low-density a-InGaZnO₄ model with ρ = 5.24 g·cm⁻³, In atom (neighbours O at 2.06, 2.06, 2.09 and 2.11 Å; nearest metal Zn at 3.24 Å; 5.4 Å from the defect) at an O vacancy (charge +1; the missing O was bonded to 1 In, 1 Ga and 2 Zn; nearest metals In at 1.9 Å, Zn at 2.3 Å, Zn at 2.4 Å, Ga at 2.7 Å and Zn at 3.6 Å) by LAK on r2SCAN geometries (remark: a learned potential made the glass; this form is never the stable one in HSE06) -> s contribution to the local spin moment in the PAW sphere 0.005 electrons, atomic p spin population (PAW sphere) 0.002 electrons, spin-up minus spin-down d occupation in the atom's PAW sphere 0.001 electrons